DFT results

The reaction Ge2H5* + H* → GeH2* + GeH4(g) (elimination from an adsorbed fragment; the group's GeH3 leaves with the other site's H, and its Ge atom bonds to that site) at two bonded surface atoms (Si-Ge2H5 and Si-H) on silicon (110) passivated with hydrogen except at the sites involved (A_cell = 1.25 nm²) was studied in r2SCAN+rVV10 (remark: the saddle covers only part of the step), where its Δμ⊥ per cell (TS minus unreacted surface, positive toward vacuum) equals -0.05 e Å, its transition-state Hirshfeld charge of the reacting silicon atom equals 0.11 e and its transition-state Hirshfeld charge of the reacting hydrogen atom equals -0.06 e.
Within r2SCAN+rVV10, the etch step F2(g) → F (on a further Ge) + F (on a further H), with the surface's Ge-Ge and Ge-H parted, which frees HF, with the surface's Ge-Ge formed (the first reaction of F2 near the Ge-Ge back bond of (*Ge)(*GeH)GeF2; once the site has reacted with 1 HF) on Ge(110) with a monolayer of H (one on each outermost Ge atom) (A_cell = 1.36 nm²) is found to have a dipole change Δμ per cell along the outward surface normal (adsorbed-product state minus starting surface) of -0.23 e Å.